{"compound": "a-Y0.7Tb0.3O1.09N0.27/4H-SiC interface", "method": "r2SCAN", "remark": "a learned potential made the glass", "insulator density [g/cc]": 5.686, "electronic dielectric constant of the gate insulator": 4.288}
{"compound": "Ga2AsP(110)/Y3Si5 interface", "method": "r2SCAN", "interfacial energy γ [J m⁻²]": -0.07}
{"compound": "Hf2Au on 3C-SiC(001)", "method": "r2SCAN", "interfacial energy γ [J m⁻²]": 1.36}
{"compound": "cubic HfN(100) on top of orthorhombic KAuO2(001)", "method": "r2SCAN+rVV10", "remark": "this method failed a lab check: work of separation", "work per unit area to separate the interface into two free surfaces [J m⁻²]": 0.22}
{"compound": "Ga incorporated on Ge or Si sites at the boundary between the Si0.5Ge0.5 layer and the underlying Si(111)", "system": "1.95 x 10^14 cm^-2", "method": "r2SCAN", "remark": "the alloy is an ordered stand-in", "dopant energy on the Si lattice site in the second Si0.5Ge0.5 atomic layer from the interface, relative to the primary interface site [eV]": 0.00, "energy for Ge-site substitution in the Si0.5Ge0.5 interior with respect to the main interfacial site [eV]": -0.02, "energy for Si-site substitution in the Si0.5Ge0.5 interior with respect to the main interfacial site [eV]": -0.05}
{"compound": "hexagonal GaS(0001) on top of tetragonal KrF2(101)", "method": "r2SCAN+rVV10 with HSE06 band edges", "barrier height for holes going from GaS to KrF2 [eV]": 3.78, "barrier height for electrons going from KrF2 to GaS [eV]": 1.42}
{"compound": "diamond(100)/HfGe2 interface", "method": "r2SCAN with HSE06 band edges", "remark": "this method failed its lab check", "n-type barrier height [eV]": 4.03, "p-type barrier height [eV]": 1.27}
{"compound": "interface between Ba3Re and a-SiO2", "method": "r2SCAN with HSE06 band edges", "remark": "a learned potential made the glass; doubtful", "p-type barrier height [eV]": 6.56}
{"compound": "tetragonal Mo2N(101) on top of trigonal MgBr2(0001)", "method": "r2SCAN+rVV10", "minimum atom–atom distance between film and substrate [Å]": 2.97, "interface dipole barrier [eV]": 0.46}
{"compound": "hexagonal WN(0001) on top of cubic Ca3SnO(110)", "method": "r2SCAN+rVV10", "remark": "this method failed a lab check: work of separation", "work per unit area to separate the interface into two free surfaces [J m⁻²]": 3.31}
{"compound": "film of hexagonal TaB2(10-12) on triclinic Fe3Al2Si3(001)", "method": "r2SCAN+rVV10 with HSE06 band edges", "remark": "this method failed a lab check: a barrier's change between two metals on one substrate", "n-type barrier height [eV]": 0.77, "p-type barrier height [eV]": 0.23}
{"compound": "Si0.65625Ge0.28125Sn0.0625/Si0.5Ge0.5 heterojunction on Ge(110)", "method": "HSE06 + spin-orbit coupling", "barrier height for electrons going from Si0.65625Ge0.28125Sn0.0625 to Si0.5Ge0.5 [eV]": 0.068, "barrier height for holes going from Si0.65625Ge0.28125Sn0.0625 to Si0.5Ge0.5 [eV]": -0.056, "calculated bandgap of Si0.65625Ge0.28125Sn0.0625 [eV]": 0.882, "calculated bandgap of Si0.5Ge0.5 [eV]": 0.893}
{"compound": "LaInO3/CaZrO3 heterojunction on LaInO3(001)", "method": "a dielectric-dependent hybrid + spin-orbit coupling", "remark": "this method failed a lab check: barrier for electrons", "barrier height for electrons going from LaInO3 to CaZrO3 [eV]": 0.604}
{"compound": "LiCl(001) (rock salt structure)–Rh(001) interface", "method": "r2SCAN+rVV10 with HSE06 band edges", "n-type barrier height [eV]": 3.79}
{"compound": "GaAs0.5Sb0.5/Al0.25Ga0.75Sb on InAs(001)", "method": "HSE06 + spin-orbit coupling", "barrier height for electrons going from GaAs0.5Sb0.5 to Al0.25Ga0.75Sb [eV]": 0.621, "barrier height for holes going from GaAs0.5Sb0.5 to Al0.25Ga0.75Sb [eV]": -0.022, "calculated bandgap of GaAs0.5Sb0.5 [eV]": 0.299, "calculated bandgap of Al0.25Ga0.75Sb [eV]": 0.898}
{"compound": "interface between crystalline AlTi and a-ZrO2, with 2 interfacial O atoms per nm²", "method": "r2SCAN with HSE06 band edges", "remark": "a learned potential made the glass; doubtful", "p-type barrier height [eV]": 4.105}